Crystal, Space group, Theory, Result
Li₂HfCl₆, P3̄1c, r2SCAN+rVV10, mean Bader atomic volume of lithium 3.6 Å^3; mean Bader atomic volume of hafnium 11.3 Å^3; mean Bader atomic volume of chlorine 30.1 Å^3
CaP₅, P2₁/m, r²SCAN, mean Bader atomic volume of calcium 13.9 Å^3; mean Bader atomic volume of phosphorus 22.1 Å^3
ZrAs₂Se, P4mm, r2SCAN+rVV10, mean Bader atomic volume of zirconium 14.5 Å^3; mean Bader atomic volume of arsenic 22.4 Å^3; mean Bader atomic volume of selenium 31.4 Å^3
Ba₄Zn₃Ge₅, P6̄m2, r²SCAN, mean Bader atomic volume of barium 28.7 Å^3; mean Bader atomic volume of zinc 21.7 Å^3; mean Bader atomic volume of germanium 30.8 Å^3
Ca₂Lu₂Sn₂O, I4/mmm, r²SCAN, mean Bader atomic volume of calcium 15.8 Å^3; mean Bader atomic volume of lutetium 15.6 Å^3; mean Bader atomic volume of tin 48.7 Å^3; mean Bader atomic volume of oxygen 14.0 Å^3
C16H12N2O2, P-1, r2SCAN+rVV10, mean Bader atomic volume of carbon 9.9 Å^3; mean Bader atomic volume of hydrogen 5.8 Å^3; mean Bader atomic volume of oxygen 16.4 Å^3; mean Bader atomic volume of nitrogen 11.3 Å^3
Tl₄TeBrF, P2₁/m, r2SCAN+rVV10, mean Bader atomic volume of thallium 30.5 Å^3; mean Bader atomic volume of tellurium 41.0 Å^3; mean Bader atomic volume of bromine 37.9 Å^3; mean Bader atomic volume of fluorine 14.4 Å^3
C12H15Cl2NO2S, Cc, r2SCAN+rVV10, mean Bader atomic volume of carbon 9.3 Å^3; mean Bader atomic volume of hydrogen 6.4 Å^3; mean Bader atomic volume of oxygen 17.9 Å^3; mean Bader atomic volume of nitrogen 13.5 Å^3; mean Bader atomic volume of sulfur 5.4 Å^3; mean Bader atomic volume of chlorine 30.4 Å^3
TlYSiS₄, P2₁2₁2₁, r2SCAN+rVV10, mean Bader atomic volume of thallium 31.5 Å^3; mean Bader atomic volume of yttrium 14.6 Å^3; mean Bader atomic volume of silicon 5.3 Å^3; mean Bader atomic volume of sulfur 29.6 Å^3
Ag₂PdP₂O₇, C2/c, r²SCAN, mean Bader atomic volume of silver 18.2 Å^3; mean Bader atomic volume of palladium 20.5 Å^3; mean Bader atomic volume of phosphorus 2.9 Å^3; mean Bader atomic volume of oxygen 14.8 Å^3
La8MgHf4O20, Pm, r²SCAN, mean Bader atomic volume of lanthanum 18.9 Å^3; mean Bader atomic volume of magnesium 14.8 Å^3; mean Bader atomic volume of hafnium 12.3 Å^3; mean Bader atomic volume of oxygen 15.8 Å^3
LaP7, P21/c, r²SCAN, mean Bader atomic volume of lanthanum 22.1 Å^3; mean Bader atomic volume of phosphorus 20.5 Å^3
Ag2CuGaS4, I-4, r²SCAN, mean Bader atomic volume of silver 20.6 Å^3; mean Bader atomic volume of copper 13.1 Å^3; mean Bader atomic volume of gallium 12.6 Å^3; mean Bader atomic volume of sulfur 24.5 Å^3
MgIrPdZn, Pmmm, r²SCAN, mean Bader atomic volume of magnesium 4.9 Å^3; mean Bader atomic volume of iridium 22.2 Å^3; mean Bader atomic volume of palladium 18.8 Å^3; mean Bader atomic volume of zinc 11.1 Å^3
Ca₂MgRh₄Ga₃, P4̄m2, r²SCAN, mean Bader atomic volume of calcium 13.8 Å^3; mean Bader atomic volume of magnesium 6.2 Å^3; mean Bader atomic volume of rhodium 25.1 Å^3; mean Bader atomic volume of gallium 16.4 Å^3
Ta₅Mo₄Pt, P4/mmm, r²SCAN, mean Bader atomic volume of tantalum 15.1 Å^3; mean Bader atomic volume of molybdenum 17.7 Å^3; mean Bader atomic volume of platinum 20.8 Å^3
KBa₄Bi₃O, I4/mcm, r2SCAN+rVV10, mean Bader atomic volume of potassium 23.2 Å^3; mean Bader atomic volume of barium 31.0 Å^3; mean Bader atomic volume of bismuth 56.9 Å^3; mean Bader atomic volume of oxygen 19.4 Å^3
V6Rh12Zn, R-3, r²SCAN, mean Bader atomic volume of vanadium 9.5 Å^3; mean Bader atomic volume of rhodium 15.8 Å^3; mean Bader atomic volume of zinc 11.2 Å^3
MgZnNiTi₃O₉, P3, r2SCAN+U, mean Bader atomic volume of magnesium 4.7 Å^3; mean Bader atomic volume of zinc 8.8 Å^3; mean Bader atomic volume of nickel 8.9 Å^3; mean Bader atomic volume of titanium 6.9 Å^3; mean Bader atomic volume of oxygen 12.3 Å^3
YMnGe3, P63/mmc, r²SCAN, mean Bader atomic volume of yttrium 15.9 Å^3; mean Bader atomic volume of manganese 12.1 Å^3; mean Bader atomic volume of germanium 21.8 Å^3
Li₃CrPu₃S₈, R3̄m, r²SCAN, mean Bader atomic volume of lithium 3.9 Å^3; mean Bader atomic volume of chromium 10.1 Å^3; mean Bader atomic volume of plutonium 19.7 Å^3; mean Bader atomic volume of sulfur 29.8 Å^3
CaGaF₅, P2₁2₁2₁, r²SCAN, mean Bader atomic volume of calcium 12.0 Å^3; mean Bader atomic volume of gallium 6.5 Å^3; mean Bader atomic volume of fluorine 14.0 Å^3
Ba₂GaF₈, P1̄, r²SCAN, mean Bader atomic volume of barium 22.9 Å^3; mean Bader atomic volume of gallium 6.4 Å^3; mean Bader atomic volume of fluorine 13.6 Å^3
KAgTeCl₆, P312, r2SCAN+rVV10, mean Bader atomic volume of potassium 21.8 Å^3; mean Bader atomic volume of silver 19.6 Å^3; mean Bader atomic volume of tellurium 17.3 Å^3; mean Bader atomic volume of chlorine 33.5 Å^3